Calculated properties

When a free-standing (101) film of 8 cation layers cut from polar orthorhombic (Pca21) HfO2 (polar axis c, with 3 H2O taken up on each face per 36 Å² cell) is calculated with one-shot HSE06 on r2SCAN+rVV10 orbitals and geometries (remark: not checked against measurements; it may have no barrier to the lower form; sensitive to the arrangement of H; only metastable; the k-mesh can miss a band edge), the electron affinity (from the bulk band edge, polarization's positive face) is -0.53 eV.